Computed values

We ran HSEsol on the (001) face of Gd2ZrO5 (space group Cmcm) (t_film = 5.4 Å) and found that its computed band gap is 3.60 eV.

We ran HISS+SOC on the (100) surface of AuTlS2 (space group P4/mbm) (11.1 Å film) and found that its computed band gap is 1.15 eV.

We ran HSE06 on a (110) film of Ba2ZnIn (about 14 Å thick, with Ca for the outermost Ba) and found that its computed band gap is 0.00 eV.

We ran LDA on the (10-10) face of Li4BaBi2 (space group R-3m) (t_film = 7.0 Å) (remark: doubtful: the gap is so narrow that the bands may be crossed or inverted) and found that its computed band gap is 0.03 eV.

When the (11-20) face of Co3Zn (space group P-6m2) (t_film = 5.0 Å) is calculated with r²SCAN, the computed band gap is 0.00 eV.

When BaZnS2 (space group P42/m) is calculated with DSH, the computed band gap is 4.30 eV.

When the (100) face of AuAgIn (space group P4/nmm) (t_film = 8.9 Å) is calculated with HSE06, the computed band gap is 0.00 eV.

We ran PBEsol on Ca4Zn2N2BiSb (space group Pm) and found that its computed band gap is 0.00 eV.

When the (110) surface of WAlO4 (space group C2/m) (14.5 Å film) is calculated with LDA, the computed band gap is 0.72 eV.

When the (10-10) surface of Hf6NO (space group R-3) (8.0 Å film) is calculated with HSE06, the computed band gap is 0.00 eV.

When YAgSe2 (space group P2/m) is calculated with PBEsol, the computed band gap is 1.24 eV.

We ran PBEsol on LaAg2Si2 (space group I4/mmm) and found that its computed band gap is 0.00 eV.